First-principles data

| Formula | Symmetry | Method | Result |
|---|---|---|---|
| Rb2AgCoCl6 | P-3m1 | r²SCAN | min. optical phonon freq. at Γ (imag. as negative) 49.43 cm^-1 |
| Ti2SiGe | Pmmm | PBEsol | min. optical phonon freq. at Γ (imag. as negative) 89.39 cm^-1 |
| Mg3Y3PtCu2 | P-62m | SevenNet-l3i5 (machine-learned potential) | min. optical phonon freq. at Γ (imag. as negative) 69.23 cm^-1 |
| Sr2Al2Se5 | Ima2 | PET-OMAD-S (machine-learned potential) | min. optical phonon freq. at Γ (imag. as negative) 49.13 cm^-1 |
| Ba2NiO3F | P4/nmm | PET-OMat-S (machine-learned potential) | min. optical phonon freq. at Γ (imag. as negative) 44.83 cm^-1 |
| CdPb4S5 | I4/mmm | MACE-MPA-0 (machine-learned potential) | min. optical phonon freq. at Γ (imag. as negative) -74.51 cm^-1 |
| PbAuF5 | P-1 | PBEsol | min. optical phonon freq. at Γ (imag. as negative) -59.64 cm^-1 |
| GdNiBi2 | P4/nmm | PET-OMat-S (machine-learned potential) | min. optical phonon freq. at Γ (imag. as negative) -34.18 cm^-1 |
| Mn9Cd3CN2 | P-3m1 | SevenNet-0 (machine-learned potential) | min. optical phonon freq. at Γ (imag. as negative) 65.73 cm^-1 |
| C5H5BrIN | P2_1/m | PET-MAD-S 1.6+D3(BJ) (machine-learned potential) | min. optical phonon freq. at Γ (imag. as negative) 25.72 cm^-1 |
| V5IrSi2 | P-4m2 | PET-OMat-S (machine-learned potential) | min. optical phonon freq. at Γ (imag. as negative) 142.6 cm^-1 |
| TiPt2Al | P4/mmm | optB88-vdW | min. optical phonon freq. at Γ (imag. as negative) 74.09 cm^-1 |
| Cs2BeSi | Cmcm | PBEsol | min. optical phonon freq. at Γ (imag. as negative) 37.10 cm^-1 |
| Ti2Al3Ir3 | R-3m | PBEsol | min. optical phonon freq. at Γ (imag. as negative) 85.45 cm^-1 |
| Ta3PdPt2 | P4/mmm | MACE-MPA-0 (machine-learned potential) | min. optical phonon freq. at Γ (imag. as negative) 60.78 cm^-1 |
| Hf2TaVGe2 | Immm | PBEsol | min. optical phonon freq. at Γ (imag. as negative) 96.45 cm^-1 |
| Au6In2Ag | C2/m | PBEsol | min. optical phonon freq. at Γ (imag. as negative) -27.12 cm^-1 |
| Al8P7As | Fmm2 | MACE-MPA-0+D3(BJ) (machine-learned potential) | min. optical phonon freq. at Γ (imag. as negative) 105.3 cm^-1 |
| CsGeBiI6 | P312 | r²SCAN | min. optical phonon freq. at Γ (imag. as negative) 18.38 cm^-1; average high-frequency dielectric constant 4.251; polarization-averaged long-wavelength refractive index 2.062 |
| PtAl4Sn | P4/mmm | PET-OMat-S (machine-learned potential) | min. optical phonon freq. at Γ (imag. as negative) 63.74 cm^-1 |
| Hg2Zn2Se3Te | C2 | PET-OMAD-S (machine-learned potential) | min. optical phonon freq. at Γ (imag. as negative) 26.49 cm^-1 |
| Sr2Sc2O5 | P4/mmm | PBEsol | min. optical phonon freq. at Γ (imag. as negative) -46.44 cm^-1; average high-frequency dielectric constant 4.323; polarization-averaged long-wavelength refractive index 2.079; Δn (ne − no) -0.052 |
| TeAsI | P3m1 | vdW-DF | min. optical phonon freq. at Γ (imag. as negative) 59.75 cm^-1 |
| Sc2PtCu2 | I4/mmm | PET-MAD-S 1.6 (machine-learned potential) | min. optical phonon freq. at Γ (imag. as negative) 103.2 cm^-1 |